DFT results

PBEsol+D3(BJ) run on Ag2CaP2Sr (space group P-3m1, #164) (remark: doubtful: the gap is so narrow that the bands may be crossed or inverted) finished: theoretical band gap = 0.12 eV
PET-OMAD-S+D3(BJ) (machine-learned potential) run on Mg3STe2 (space group P-3m1, #164), -1% (10-10) biaxial strain finished: energy relative to the unstrained cell = 1.629 meV/atom, mean in-plane stress, positive in tension = -1.196 GPa
B1WC run on AgCuHgSiTe4 (space group I-4, #82) finished: theoretical band gap = 0.68 eV
PBEsol+D3 run on Te (space group P3121, #152), uniaxial strain ε = -0.5% along [0001] (remark: doubtful: it relaxed to a cell whose proportions differ from the given one's by over 8%) finished: energy relative to the unstrained cell = 0.169 meV/atom, uniaxial stress, positive in tension = -0.331 GPa